First-principles data

| Crystal | Case | Functional | Remark | Result |
|---|---|---|---|---|
| NH2-terminated α-cristobalite SiO2(101) (4.9 NH2/nm²) | band of the symmetric C-H stretch of CH3 bonded to Si (3 modes per cell) at the reacting site after the step N-H* + SiMe3(NMe2) → N-SiMe3* + HNMe2, lateral cell size 1.6 nm² | GGA-PBEsol | one of several forms of this termination; the product may have lower forms | mean bond length ⟨r⟩ of the stretching bonds 1.104 angstrom |
| otherwise H-terminated Si(001)-2×1 | band of the Ge-Si stretch of SiH3 bonded to Ge (2 modes per cell) at the reacting site after the step Si2H6(g) → SiH3* + SiH3* (at neighbouring atoms of two dimers in one row (bare Ge and bare Ge)), lateral cell size 2.4 nm² | r²SCAN+rVV10 | the product may have lower forms | mean bond length ⟨r⟩ of the stretching bonds 2.377 angstrom; Cartesian interatomic force constant along the bond 8.5 eV/Å² |